First-principles data

LAK on r²SCAN geometries predicts that an O atom (neighbours Ga at 1.95 Å (which has 5 O), Zn at 2.04 Å (4 O), In at 2.25 Å (5 O), In at 2.42 Å (6 O); 2.68 Å from the defect) at an O vacancy (charge +1; the missing O was bonded to 3 In and 1 Zn; nearest metals In at 2.1 Å, Zn at 2.2 Å, In at 2.6 Å, In at 3.1 Å and In at 3.3 Å) in a-InGaZnO4 (cooling rate 3 K/ps) (remark: not checked against measurements; a learned potential made the glass; it may ionize in a larger cell; this form is never the stable one in HSE06) has a ¹⁷O a_iso of -92.0 MHz, a ¹⁷O hyperfine tensor eigenvalue closest to zero of -86.0 MHz, an intermediate-magnitude principal value of the ¹⁷O hyperfine tensor of -86.0 MHz and a ¹⁷O hyperfine tensor eigenvalue of greatest magnitude of -104 MHz. r²SCAN on r²SCAN+rVV10 geometries gives one Kr atom in SiO2 glass of ordinary density modelled by the bond-switching method (remark: not checked against measurements; the glass is a bond-switching model) a binding energy at the deepest site in the host (free gas as zero, negative if bound, median across 5 cells) of -0.04 eV.